First-principles data

Task: estimate the PBEsol result for a B substitutional on Si (next to 4 C) in Si$_4$C$_3$Ge (Pm, #6) (on 1 of 16 sublattice sites).
Answer: density of states within about 0.4 eV of the Fermi energy 0.091 states/eV per atom

Q: What does LDA give for an atomically thin sheet of TaWTe$_3$S?
A: The density of states within about 0.4 eV of the Fermi energy is 0.580 states/eV per atom.

Task: estimate the PBEsol result for Sr$_6$CaLa$_7$ (Pm, #6).
Answer: density of states within about 0.4 eV of the Fermi energy 1.496 states/eV per atom and energy relative to the composition-weighted average of Sr$_3$Ca$_4$ and Sr$_3$La$_4$ in their R3m forms 21.82 meV atom⁻¹

Task: estimate the r2SCAN+rVV10 result for a neutral Hf vacancy (site 4 of 4) in Hf4S2Se3Te3 (P3m1) (36-atom cell).
Answer: density of states within about 0.4 eV of the Fermi energy 0.135 states/eV per atom